Calculated properties

a CsCl2(010) slab (C2/m) (11.8 Å thick film) was studied in HLE16, where its conduction band minimum below the vacuum level equals 5.43 eV.
Within rVV10, a two-dimensional (2D) nanosheet of AlPSe3 (R3) (2-layer) (remark: doubtful) is found to have a conduction band minimum below the vacuum level of 4.38 eV.
a LaVO4(100) slab (P4/nbm) (11.5 Å thick film) was studied in MS-B86bl, where its conduction band minimum below the vacuum level equals 3.65 eV.
a Na4UO5(001) slab (I4/m) (6.9 Å thick film) was studied in r2SCAN, where its conduction band minimum below the vacuum level equals 2.17 eV.
A two-dimensional (2D) nanosheet of InSiTe3 was studied in LDA, where its conduction band minimum below the vacuum level equals 4.69 eV.
Within HSE06, an ordered In0.8Ga0.2P0.8Sb0.2(010) slab (Imm2) (6.3 Å thick film) is found to have a conduction band minimum below the vacuum level of 4.62 eV.
A slab cut parallel to the (110) plane of CsSnS3 (roughly 7 angstroms thick) was studied in PBEsol, where its conduction band minimum below the vacuum level equals 3.10 eV.
an ordered Cd0.25Zn0.75S0.5Te0.5(11-20) slab (P3m1) (10.3 Å thick film) was studied in HISS+SOC, where its conduction band minimum below the vacuum level equals 3.43 eV.
A sheet of SiP was studied in TASK, where its conduction band minimum below the vacuum level equals 3.75 eV.
Within PBEsol, the (110) surface of Ag2GeS2Se (Cmc21) (18.0 Å film) is found to have a conduction band minimum below the vacuum level of 4.78 eV.
Within r2SCAN, a Tl2Pd3Se4(001) slab (Fmmm) (12.0 Å thick film) is found to have a conduction band minimum below the vacuum level of 3.96 eV.
The (010) surface of CsRbIn2O2 (Cm) (7.1 Å film) was studied in PBEsol (remark: doubtful: the cells may differ in a second way, such as a distortion that only some of them made, so their differences needn't come from the stated change), where its conduction band minimum below the vacuum level equals 2.27 eV.